Calculated properties

the gas-phase reaction In(CF3)Cl2 → In(CF3)Cl + Cl was studied in a collision-limit estimate on PBE0-D3(BJ) (remark: not checked against measurements), where its log10 of the upper limit to the high-pressure-limit rate constant (s⁻¹) at 200 °C equals -23.0, its log10 of the upper limit to the high-pressure-limit rate constant (s⁻¹) at 300 °C equals -16.0 and its log10 of the upper limit to the high-pressure-limit rate constant (s⁻¹) at 400 °C equals -11.2.
the WCl6 + HCOOH → W(HCOO)Cl5 + HCl TS (protolysis, gas phase) (along the singlet reaction coordinate) was studied in ωB97X-D3(BJ), where its imaginary frequency magnitude equals 159 cm-1 and its Hirshfeld partial charge summed over the first reactant's atoms equals -0.01 e.
Within r2SCAN+rVV10, the reaction Si-CH3 + H2O → Si-OH + CH4 of one molecule with one Si-CH3 bond in amorphous organosilicate dielectric (SiCOH) containing one -CH3 group per silicon atom (simulated as Si22C22O33H66) (molecule in place before attack on Si with 3 O and 1 C ligands, at one bond of length 1.84 Å selected for a low TS, leaving C attached to 3 H and 1 Si at 111°, 111° and 112° relative to the bond) (remark: the glass is a bond-switching model) is found to have a q_Bader(attacked Si) of 3.14 e, a QTAIM charge of the leaving C atom of -0.76 e, an AIM charge on the oxygen atom from the reactant molecule of -1.25 e and a Bader charge of the transferred hydrogen of 0.61 e.
Within DD-PBE0 on HSE06 geometries, the N–Li complex (NO–LiZn) in InGaZnO4 (P2/m, No. 10) (Ga and Zn ordered in rows, charge -1, spin 1/2, on the O site with 2 Ga and 2 Zn at a mean 2.03 Å, about Cs symmetry, nucleus: O with 1 Zn at 2.05 Å and 3 In at 2.15 Å, 2.9 Å from the atom with the most spin) is found to have a ¹⁷O isotropic hyperfine coupling constant of -8.02 MHz, a ¹⁷O dipolar hyperfine coupling T (A∥ = a_iso + 2T) of -3.40 MHz, an electric quadrupole interaction constant eQV_zz/h of O-17 of 0.91 MHz and a local spin population from Voronoi analysis of 0.017 electrons.
Within r2SCAN+rVV10, HfCl4 on Si0.5Ge0.5(100) where every dimer has OH on its Si atom and H on its Ge atom, these alternating sides along the row (adsorbed as the whole molecule, 0.82 per square nanometre) (remark: not checked against measurements; one random arrangement of the alloy) is found to have an electronic adsorption energy ΔE_ads, exothermic negative of -1.21 eV.
Within harmonic transition-state theory on rev-vdW-DF2, the surface reaction AlH2Cl_ads → AlHCl_ads + H_ads on CoAl(110), Al/Co termination (remark: this method missed its lab check on barriers) is found to have a log10 k_f(200 °C) in s⁻¹ of 13.0, a log10 k_f(300 °C) in s⁻¹ of 13.1, a log10 k_f(400 °C) in s⁻¹ of 13.1, a log10 of the reverse rate constant in s⁻¹ at 300 °C, per site at unit coverages of 11.6 and a reactive sticking coefficient at 300 °C (log10) of 0.0.
Within r2SCAN ΔSCF on r2SCAN+rVV10 geometries, an O atom (in C2F3O2; bonded to C, and to Hf of the surface; one of 2 alike) of reacted CF3COOH (split into C2F3O2 (on Hf) and H (on O)) on hydroxyl-covered monoclinic HfO2(-111) with OH densities of 2.3 nm⁻² (terminal) and 2.3 nm⁻² (bridging) (0.76 nm⁻² coverage) (remark: its lab check passed, but had no case like this; other products may be lower) is found to have an O 1s BE (vs. E_vac of the adsorbate-free surface, one-point calibration to experiment) of 537.70 eV, a ΔE_B(O 1s) relative to the substrate line of 2.49 eV, an initial-state part of BE(O 1s) − BE(substrate O 1s) of 1.37 eV and an O 1s final-state shift vs. the substrate line of 1.12 eV.
the reaction Al(CH3CH(CH2)CH3)3* → Al(CH3CH(CH2)CH3)2* + CH3CH(CH2)CH3* on Al/Sc-terminated Al3Sc(111) was studied in RPBE//rev-vdW-DF2 (remark: the reactant is unbound in this method, so this means little), where its E_a from the adsorbed reactant equals 0.31 eV.
bond cleavage in gaseous GaClI⁻ yielding GaCl⁻ and a neutral I atom was studied in ωB97M-V//ωB97X-D3(BJ) (remark: not checked against measurements), where its ΔE of dissociation at 0 K equals 3.77 eV.
An O atom (in OH; bonded to H, and to Si of the surface; donating an H bond to O) of reacted H2O2 (split into 2 × OH (on Si)) on bare (010) surface of NiSi (space group Pnma, b < a and b < c) (0.89 nm⁻² coverage) was studied in r2SCAN ΔSCF on r2SCAN+rVV10 geometries (remark: its lab check passed, but had no case like this; the thin slab distorts; the surface is metastable, as it has a lower form; other products may be lower), where its O 1s core-level binding energy relative to E_F (calibrated against one experimental peak) equals 531.17 eV.
Tetrakis(dimethylamido)hafnium adsorbed on a full inhibitor layer of butyltrihydroxysilane (bound by Si(nBu)(OH)3 + H* → SiC4H11O2* + H2O; 2.8 per nm²), less one molecule per cell, on amorphous SiO2 with 4.1×10¹⁴ OH/cm² (A = 1.45 nm², P = 10 Pa) was studied in transition-state theory on HSE06-D3(BJ)//r2SCAN+rVV10 (remark: not checked against measurements; a better pose may have been missed; one patch of a glass that a learned potential made; the slab has a lower form; with estimated vibrations), where its log10(equilibrium coverage) of the molecularly adsorbed species at 250 °C, as a fraction of sites and with reactions neglected equals -9.4.
Within scalar-relativistic r2SCAN, the H–In pair (neutral atoms, isolated) (lowest-energy state found, separate α and β spatial orbitals) is found to have a ⟨S²⟩ value at R = 0.25 Å of 2.00, a ⟨S²⟩ value at R = 0.3 Å of 2.00, a ⟨S²⟩ value at R = 0.35 Å of 2.00, a ⟨S²⟩ value at R = 0.4 Å of 2.00, a ⟨S²⟩ value at R = 0.45 Å of 2.00 and a ⟨S²⟩ value at R = 0.5 Å of 2.00.